Simulation summary

Compound & System & Theory & Remark & Segregation energy from its most stable site in bulk Cu (negative if bound) (most stable site) [eV] \\
\hline
C solute at the Σ13(510)[001] symmetric tilt grain boundary of fcc Cu & 1.02 at/nm² of solute & RPBE & the same calculation in r2SCAN missed its lab check & -0.75 \\